Computed values

formula	symmetry	method	remark	result
BiCsRb2	Fm-3m, No. 225	r2SCAN+rVV10	-	ρ_calc 4.75 g/cm3; energy relative to competing phases -28 meV per atom; cohesion energy 1.77 eV/atom
CsNiO2	C2/m, No. 12	r2SCAN+U	the magnetic order is undecided	max. atomic moment 0.82 μB; net magnetization 0.13 T; energy change from FM to the most stable non-FM ordering 0.0 meV per magnetic atom
F2K	P4/mmm, No. 123	PBE	-	max. atomic moment 0.48 μB; net magnetization 0.20 T
CaNiO6Se2	C2/c, No. 15	r2SCAN+U	-	energy change from FM to the most stable non-FM ordering -1 meV per magnetic atom
BrCoI	Pna21, No. 33	r2SCAN	-	magnetic moment 0.00 μ_B/atom
BiO6Se2Tl	P-3m1, No. 164	r2SCAN	-	formation enthalpy -0.93 eV/atom
Ge3Ni2SiY3	I41md, No. 109	r2SCAN	-	ρ_calc 6.10 g/cm3; energy relative to competing phases 92 meV per atom; cohesion energy 5.00 eV/atom; Fermi-level density of states 0.49 per eV per atom
magnesium hydride	Fd-3m, No. 227	HSE06	-	magnetic moment 0.00 μ_B/atom